DFT results

- a-SiO2 (4.1 OH/nm²), reaction O-H* + MoCl5 → O-MoCl4* + HCl at a full inhibitor layer of ethanol (bound by EtOH + OH* → C2H5O* + H2O; 3.4 per nm²), less one molecule per cell,, 1.45 nm² periodic slab model: optB88-vdW//r²SCAN+rVV10 (remark: not checked against measurements; one patch of a glass that a learned potential made; the slab has a lower form) overall reaction energy, separated reactants to separated products -0.62 eV
- the reaction Ru(C2H5)Cp(CO)2* + O* → Ru(cyclo[CCHCHCHCH])(C2H5)(CO)2* + OH* on Ru(10-15): r²SCAN+rVV10//rev-vdW-DF2 (remark: this method puts whole depositions too far uphill) surface reaction energy ΔE, each adsorbate in its own cell -1.35 eV
- the reaction CH3CHOH* → CH2CHOH* + H* on Mo(110): r²SCAN+rVV10//rev-vdW-DF2 (remark: not checked against measurements) surface reaction energy ΔE, each adsorbate in its own cell -0.66 eV